Simulation summary

## Cl at the Σ11 (113)[1-10] symmetric tilt grain boundary in fcc Cu, one solute atom per 0.85 nm²
r2SCAN results
remark: not checked against measurements
surface segregation energy from a substitutional site in bulk Cu, solute at its most stable site on either fracture surface (negative if bound): -4.12 eV